Calculated properties

| formula | case | method | remark | result |
|---|---|---|---|---|
| amorphous In-Ga-Zn-O (In:Ga:Zn = 3:2:1) | In atom (bonded to 5 O; 3.56 Å from the defect) at interstitial H (charge -1; as a hydroxyl; nearest metals Ga at 2.4 Å, In at 2.5 Å, In at 2.8 Å, In at 3.0 Å and In at 3.6 Å) | r2SCAN meta-GGA | such values missed their lab check, which had only other elements; a learned potential made the glass; it may ionize in a larger cell; metals trap two of the electrons, and in HSE06 such forms are almost never as stable as charge +1 | QCC C_Q for In-115 -213 MHz; asymmetry ηQ of the quadrupole coupling tensor 0.50 |
| amorphous In-Zn-O with In:Zn = 2:1 | In atom (bonded to 6 O; to 5 O without the defect; 3.96 Å from the defect) at an O vacancy holding one H (charge +1; as H on metal; the missing O was bonded to 2 In and 2 Zn; nearest metals Zn at 2.2 Å, Zn at 2.3 Å, In at 2.3 Å, In at 2.6 Å and In at 3.0 Å) | HSE06 on r²SCAN geometries | such values missed their lab check, which had only other elements; a learned potential made the glass | QCC C_Q for In-115 223 MHz |